Q: What does the study of adsorption in HSE06 (starting from r2SCAN's structures) give for the (0001) surface plane of rhombohedral Cs2TiW3O12 in R-3m, #166?
A: The HSE06 adsorption energy of NH3 is -1.47 eV.

Q: What does the study of adsorption in HSE06 (starting from r2SCAN's structures) give for the (100) surface plane of monoclinic ScGaO3 in C2/m, #12?
A: The HSE06 adsorption energy of NH3 is -0.65 eV.